r2SCAN+rVV10 predicts that TlAgSe (#62) has a density of 8.99 g/cm³, an energy above competing phases of -17 meV/atom and a cohesive energy of 3.05 eV/atom. In the lab, it shows a density of 8.93 g/cm³ (TiNiSi type, X-ray diffraction).

r2SCAN+rVV10 predicts that CrO(SO<sub>4</sub>) (#2) has a density of 3.46 g/cm³, an energy above competing phases of 35 meV/atom and a cohesive energy of 4.73 eV/atom.

DFT-r2SCAN predicts that TiFe4B8 (Immm) has a density of 5.65 g/cm³, an energy above competing phases of 111 meV/atom, a cohesive energy of 5.92 eV/atom and a states at Fermi level of 0.27 per eV per atom.

r2SCAN+rVV10 gives CsCoPdF<sub>5</sub> (#74) a density of 5.16 g/cm³, an energy above competing phases of 14 meV/atom and a cohesive energy of 4.04 eV/atom.

r2SCAN+U predicts that Li<sub>4</sub>CoSnO<sub>6</sub> (#5) has a density of 4.64 g/cm³ and an energy above competing phases of 19 meV/atom.

DFT-r2SCAN gives LiCaAuGe (#216) a density of 6.60 g/cm³, a cohesive energy of 3.19 eV/atom and a states at Fermi level of 0.46 per eV per atom.

DFT-PBE predicts that Li2CuAl (F-43m) has a density of 3.13 g/cm³, an energy above competing phases of -17 meV/atom, a cohesive energy of 2.74 eV/atom and a states at Fermi level of 0.33 per eV per atom.

DFT-PBE gives FeRh8 (P-3m1) a density of 11.70 g/cm³, an energy above competing phases of 24 meV/atom, a cohesive energy of 5.64 eV/atom and a states at Fermi level of 1.33 per eV per atom.

DFT-r2SCAN predicts that OsBe<sub>2</sub> (#62) has a density of 12.01 g/cm³, an energy above competing phases of 54 meV/atom, a cohesive energy of 5.52 eV/atom and a states at Fermi level of 0.28 per eV per atom.

DFT-r2SCAN predicts that ZrNiC<sub>2</sub> (#129) has a density of 7.03 g/cm³, a cohesive energy of 6.74 eV/atom and a states at Fermi level of 0.28 per eV per atom.

DFT-r2SCAN predicts that Mn<sub>2</sub>GeO<sub>6</sub> (#4) has a density of 5.56 g/cm³, an energy above competing phases of 4 meV/atom and a cohesive energy of 4.98 eV/atom.

DFT-r2SCAN gives Zr<sub>5</sub>CAs<sub>3</sub> (#193) a density of 7.34 g/cm³, an energy above competing phases of 56 meV/atom, a cohesive energy of 6.11 eV/atom and a states at Fermi level of 0.56 per eV per atom.

DFT-PBE predicts that K<sub>2</sub>HgF<sub>6</sub> (#225) has a density of 3.94 g/cm³, an energy above competing phases of -34 meV/atom and a cohesive energy of 2.77 eV/atom.

DFT-PBE predicts that ScIr<sub>3</sub>H (#221) has a density of 16.21 g/cm³, an energy above competing phases of 37 meV/atom, a cohesive energy of 6.12 eV/atom and a states at Fermi level of 0.66 per eV per atom.

DFT-PBEsol predicts that Na<sub>2</sub>CuAs (#63) has a density of 3.74 g/cm³.

r2SCAN+rVV10 gives BaAu2SnSe4 (I222) a density of 6.96 g/cm³, an energy above competing phases of 22 meV/atom and a cohesive energy of 3.82 eV/atom.

r2SCAN+U predicts that hexagonal perovskite barium nickelate has a density of 6.13 g/cm³.

r2SCAN+rVV10 predicts that Cs<sub>2</sub>NaInF<sub>6</sub> (#225) has a density of 5.02 g/cm³, an energy above competing phases of -48 meV/atom and a cohesive energy of 4.14 eV/atom. As measured, it has a density of 4.87 g/cm³ (K2NaCrF6 type, X-ray density).

DFT-r2SCAN gives K<sub>2</sub>Fe<sub>6</sub>O<sub>11</sub> (#1) a density of 3.69 g/cm³, a cohesive energy of 4.76 eV/atom and a states at Fermi level of 0.19 per eV per atom.

DFT-r2SCAN gives NaMn<sub>2</sub>SbPo (#109) a density of 5.38 g/cm³, an energy above competing phases of 20 meV/atom and a cohesive energy of 2.90 eV/atom.

r2SCAN+rVV10 predicts that KCuTe (#194) has a density of 4.56 g/cm³ and a cohesive energy of 3.21 eV/atom.

DFT-r2SCAN gives Ca<sub>2</sub>NiGe<sub>2</sub> (#15) (without spin polarization) a density of 4.51 g/cm³, a cohesive energy of 3.86 eV/atom and a states at Fermi level of 0.60 per eV per atom.

r2SCAN+rVV10 gives KTl<sub>8</sub>InS<sub>6</sub> (#87) a density of 7.57 g/cm³ and a cohesive energy of 3.12 eV/atom.

DFT-PBEsol predicts that Na<sub>3</sub>Sr(SO<sub>4</sub>)<sub>2</sub>F (#42) has a density of 2.92 g/cm³.